Zn3Cd4MgS8 in No. 156 by GAM (remark: doubtful: it includes the strain energy of another functional's geometry) => formation enthalpy -0.62 eV per atom
InAlMn2N in No. 123 by SevenNet-l3i5 (machine-learned potential) => formation enthalpy -0.17 eV per atom